crystal	space group	functional	ħω_p [eV]	RMS Fermi speed [×10⁶ m/s]	Fermi-level density of states g(EF) summed over spin [per eV per atom]	EPC constant λ	transport electron-phonon coupling constant	energy below which phonons contribute 50% of the transport coupling constant λtr [meV]
cubic Li2MgIn	Fm-3m	r2SCAN	6.7	1.06	0.29	0.38	0.36	12